Simulation summary

## indium gallium zinc oxide (InGaZnO4) in No. 10, Hf–Li defect pair (Hf_In–Li_Zn), Ga and Zn ordered in rows, charge +1, spin 1/2, on the In site with 6 O at a mean 2.19 Å, about C1 symmetry, nucleus: Ga with 5 O at 1.86 to 2.11 Å, 1.97 Å from the atom with the most spin, the lower in isotropic coupling's size of 2 such
HSE results
remark: the isotropic part lacks core polarization
⁶⁹Ga isotropic hyperfine coupling: -65.1 MHz
dipolar hyperfine coupling T(⁶⁹Ga) (A∥ = A_iso + 2T): -1.03 MHz

## gaseous NF2Cl, name: chlorodifluoroamine
binary-encounter-Bethe (BEB) theory on G0W0 levels//ωB97X-D3(BJ) results
remark: not checked against measurements
total electron-impact ionization cross section at 200 eV: 6.13 Å²
total electron-impact ionization cross section at 500 eV: 3.89 Å²
total electron-impact ionization cross section at 1000 eV: 2.44 Å²